With transition-state theory on r²SCAN+rVV10 (no better than guessing on published processes), we obtain for the initial uptake of MoO2Cl2 after the inhibitor (dimethylamino)trimethylsilane (100 Pa; a full layer wherever it stays) on bare Pt(111) versus amorphous HfO2 with 6.7 OH per nm² (precursor at 10 Pa) (remark: this method missed its lab check on sticking probabilities; first steps on ideal surfaces, not a film's selectivity; one patch of a glass that a learned potential made; the limits are for a further step that takes 1 s or no time; this approach missed its lab check on selectivity; uptake on Pt(111) may be too high) a lower estimate of log10 of the relative uptake rate, Pt(111) vs. HfO₂, at T = 250 °C of -3.3 and an upper limit of log10(R_Pt(111)/R_HfO₂) for uptake at 250 °C of 2.0.